Calculated properties

[vdW-DF3-opt1] (101) Ti5Te4 surface in No. 87, 13.8 Å thin film: work function φ = 3.88 eV
[DFT (PBEsol)] (11-20) AlCoRhRu surface in No. 156, 5.4 Å thin film: work function φ = 4.50 eV
[DFT (r2SCAN)] (11-20) ZnPtBa surface in No. 187, 13.2 Å thin film: work function φ = 2.78 eV
[hybrid DFT (HSE06)] (100) Al2Fe8Si surface in No. 12, 10.0 Å thin film (remark: doubtful): work function φ = 4.02 eV
[rVV10] germanium carbide in No. 10, 2D sheet, thickness of 2 layers: work function φ = 4.43 eV
[DFT (PBEsol)] (100) MoTaHf2Si2 surface in No. 31, 3.5 Å thin film: work function φ = 3.90 eV
[DFT (PBEsol)] (110) Al3Ru5Ti2 surface in No. 10, 5.5 Å thin film: work function φ = 4.01 eV
[BEEF-vdW] CaLa4Ag5 in P4/mmm, (110) surface, 10.5 Å film: work function φ = 3.06 eV
[vdW-DF-C09] CaY2Zn2, (100) film, about 12 Å thick (on the ordered crystal's own axes): work function φ = 2.56 eV
[HSE12s] ZrCo2Al in Fm-3m, (110) surface, 6.4 Å film (remark: doubtful): work function φ = 3.85 eV
[DFT (PBEsol)] (100) Ni5Pt2 surface in No. 12, 4.0 Å thin film: work function φ = 5.15 eV
[DFT (r2SCAN)] Ca2AgIn in Fm-3m, (110) surface, 10.5 Å film: work function φ = 3.18 eV
[MGGAC] Sc3SeS2 in Immm, (100) surface, 7.4 Å film: work function φ = 3.06 eV
[DFT (PBEsol)] Ti6CuGa2 in P-62m, (10-10) surface, 18.8 Å film: work function φ = 4.20 eV
[DFT (LDA)] CaFe2Si2 in I4/mmm, (101) surface, 7.2 Å film: work function φ = 4.36 eV
[r²SCAN+rVV10] Ti2ZnAl3 in P63/mmc, (10-10) surface, 8.9 Å film: work function φ = 4.26 eV
[HISS] (110) Zn4La surface in No. 63, 10.6 Å thin film: work function φ = 3.62 eV
[DFT (r2SCAN)] AlAu6MgBa2, (11-20) slab, ≈10-Å-thick layer, indices in the ordered crystal's lattice basis: work function φ = 3.91 eV
[DFT (r2SCAN)] (100) Mn2ZrB2 surface in No. 139, 11.8 Å thin film: work function φ = 4.14 eV
[DFT (PBEsol)] (001) RuNb3 surface in No. 63, 9.0 Å thin film: work function φ = 4.47 eV
[DFT (r2SCAN)] (001) PtYbGe surface in No. 62, 14.9 Å thin film: work function φ = 2.92 eV
[r²SCAN+SOC] (001) Pd4SrSi2 surface in No. 136, 7.5 Å thin film: work function φ = 3.53 eV
[HISS] (100) RhMnBaP2 surface in No. 119, 5.9 Å thin film (remark: doubtful): work function φ = 3.44 eV
[DFT (PBEsol)] (10-10) Hf3C2N surface in No. 164, 8.4 Å thin film: work function φ = 4.36 eV
[DFT (LDA)] CaZnAsCl, Te substituting for Cl in a sheet, 1 in 8 (remark: doubtful): work function φ = 5.21 eV
[optB88-vdW] RhPtLaGe2, (100) slab, ca. 8 Å thick, in the ordered crystal's own setting, outermost Pt sites occupied by Ru: work function φ = 4.00 eV
[hybrid DFT (HSE06)] Y3Co2Ni in P4/mmm, (110) surface, 7.0 Å film: work function φ = 3.60 eV
[DFT (r2SCAN)] (010) Cr2ScTe4 surface in No. 12, 9.9 Å thin film: work function φ = 4.85 eV
[hybrid DFT (HSE06)] Pt2B, (010) slab, approximately 8 Å thick: work function φ = 5.06 eV
[DFT (r2SCAN)] Ta2TiSiC4 in P3m1, (11-20) surface, 6.5 Å film: work function φ = 3.81 eV
[DFT (PBEsol)] (001) AuPtTi surface in No. 129, 8.5 Å thin film: work function φ = 5.15 eV
[DFT (LDA)] (11-20) NiCo3Ir surface in No. 160, 5.1 Å thin film: work function φ = 4.60 eV